First-principles data

compound  case  method  result
neutral complex [Ta(C6H5O3)(OH)4] in water  distorted octahedral, singlet, ligand bound by 1 carbonyl O and 1 phenolic O; ligand, in any protonation state: maltolate  B3LYP-D4/C-PCM with no outer waters  bond length r(O-H) at the H bearing the most positive charge 0.968 angstrom; zero-point energy correction 401.0 kJ mol⁻¹; coordination number of Ta 6
aqueous [V(C2H4O2)(OH)(H2O)4]²⁺  octahedral, triplet, ligand bound by 1 carboxyl O, protonated at carboxyl O; ligand, in any protonation state: acetate  B3LYP-D4/C-PCM with no outer waters  bond length r(O-H) at the H bearing the most positive charge 0.972 angstrom; zero-point energy correction 460.1 kJ mol⁻¹; coordination number of V 6
Cr(C4H5O6)(H2O)4²⁺ (aq)  octahedral, quartet, ligand bound by 1 alcohol OH and 1 carboxyl O, protonated at alcohol O, carboxyl O and coordinated alcohol O; ligand, in any protonation state: L-tartrate  B3LYP-D4/C-PCM with no outer waters  bond length r(O-H) at the H bearing the most positive charge 0.974 angstrom; zero-point energy correction 545.1 kJ mol⁻¹; coordination number of Cr 6
[VF(OH)3(H2O)]⁻ in aqueous solution  trigonal bipyramidal, triplet  B3LYP-D4/C-PCM with no outer waters  bond length r(O-H) at the H bearing the most positive charge 0.971 angstrom; zero-point energy correction 169.6 kJ mol⁻¹; coordination number of V 5
aqueous [Ba(C2H4NO2)(H2O)8]⁺  capped square antiprismatic, singlet, ligand bound by 1 carboxyl O; ligand, in any protonation state: glycinate  B3LYP-D4/C-PCM with no outer waters  bond length r(O-H) at the H bearing the most positive charge 0.970 angstrom; zero-point energy correction 672.7 kJ mol⁻¹; coordination number of Ba 9
Ru(C3H3O4)(H2O)4⁺ (aq)  octahedral, singlet, ligand bound by 2 carboxyl O, protonated at carboxyl O; ligand, in any protonation state: malonate  B3LYP-D4/C-PCM with no outer waters  bond length r(O-H) at the H bearing the most positive charge 0.978 angstrom; zero-point energy correction 441.1 kJ mol⁻¹; coordination number of Ru 6
RuBr2(H2O)4⁺ (aq)  octahedral structure, 2S + 1 = 2  B3LYP-D4/C-PCM with no outer waters  bond length r(O-H) at the H bearing the most positive charge 0.973 angstrom; zero-point energy correction 272.3 kJ mol⁻¹; coordination number of Ru 6
Zr(C9H6NO)(OH)(H2O)4²⁺ (aq)  distorted pentagonal bipyramidal, singlet, ligand bound by 1 phenolic O and 1 ring N; ligand, in any protonation state: 8-hydroxyquinolinate  B3LYP-D4/C-PCM with no outer waters  bond length r(O-H) at the H bearing the most positive charge 0.972 angstrom; zero-point energy correction 633.1 kJ mol⁻¹; coordination number of Zr 7